crystal & symmetry & system & theory & surface formation energy [J m-2] \\
\hline
cubic Bi1 N1 Sr3 & Pm-3m & (211) surface & r²SCAN+rVV10 & 0.92 \\
CsAsO2 & Pbcm & (100) surface & r²SCAN+rVV10 & 0.15 \\
monoclinic N2 Nd4 Se3 & C2/m & (10-1) surface & DFT-r2SCAN & 0.76 \\
LaB2 & P6/mmm & (11-21) surface, another cut & DFT-PBE & 1.00 \\